First-principles data

Crystal, Symmetry, Case, Functional, Remark, Result
the gas-phase addition MoO2I2 + Si2H6 → Mo(SiH3O)2I2, -, -, ωB97M-V//ωB97X-D3(BJ), not checked against measurements, "Δ_rH(298 K) -211.0 kJ mol⁻¹; ΔG_rxn (100 °C, 1 bar) -157.3 kJ mol⁻¹; ΔG_rxn (200 °C, 1 bar) -141.1 kJ mol⁻¹; ΔG_rxn (300 °C, 1 bar) -124.7 kJ mol⁻¹; ΔG_rxn (400 °C, 1 bar) -108.2 kJ mol⁻¹"
amorphous gallium-zinc oxide (1:2 Ga:Zn), -, "O atom (neighbours Zn at 1.86 Å (which has 3 O), Ga at 1.87 Å (4 O), Ga at 1.97 Å (4 O); 2.21 Å from the defect) at an O vacancy (charge +2; the missing O was bonded to 1 Ga and 3 Zn; nearest metals Ga at 2.1 Å, Zn at 2.2 Å, Zn at 2.4 Å, Zn at 3.1 Å and Zn at 3.1 Å)", LAK on r²SCAN geometries, "such values missed their lab check; a learned potential made the glass; the sign means little, as η is near 1", NQCC C_Q for ¹⁷O 4.80 MHz; electric field gradient asymmetry parameter 0.99
Si₃N₄, P6₃/m, "β-Si3N4-type structure, in shear on (01-10) along [2-1-10], other stresses relaxed", HSE06 on r²SCAN geometries, the same calculation in r2SCAN missed its lab check, ideal shear strength τ_max (estimated at the strain where the r2SCAN stress peaks) 21.0 GPa
the reaction CH2C(O)CHCHCHCH* + O* → CHCHCHCHC(CH)O* + OH* on Ir(211), -, -, r²SCAN+rVV10//rev-vdW-DF2, the same calculation in rev-vdW-DF2 missed its lab check; a much lower path may exist, reaction barrier referenced to the separately adsorbed reactants 1.86 eV